Compound; Space group; System; Theory; Remark; Work function [eV]; experiment
rock-salt PbSe; Fm-3m; (110) surface, 6.4 Å film; RPBE; -; 4.11; -
(010)-oriented CoZr2P surface; P2_1/m, monoclinic; 5.5 Å film; RPBE; -; 2.91; -
Ni2GeSi; Pmm2; (110) surface, 6.8 Å film; DFT (LDA); -; 4.83; -
(100)-oriented TiNiGeV surface; Pmn2_1, orthorhombic; 6.3 Å film; optB86b-vdW; -; 4.56; -
NbSSe; R3m; sheet, 3 layers; MS2; doubtful; 5.76; -
(100)-oriented tetragonal CsO2 surface; -; 8.9 Å film; optB86b-vdW; -; 3.68; -
(11-20)-oriented δ′-NbN surface; -; 6.0 Å film; DFT-PBE; -; 3.81; NbN (phase not stated): work function 3.92 eV
(111)-oriented bcc W surface; -; 22.8 Å film; r²SCAN+rVV10; -; 4.35; work function 4.6 eV ((111) face, clean substrate before CO adsorption)